First-principles data

baddeleyite (zirconium oxide), O$_{i}$-Nb$_{Zr}$ associate, charge -1, atom: Nb with 8 O at 1.94 to 2.48 Å, part of the defect
functional: PBEsol ΔSCF on r²SCAN geometries
remark: such values missed their lab check, which had only other elements
Nb 3d BE shift referenced to the niobium-on-zirconium defect with charge +1: -0.66 eV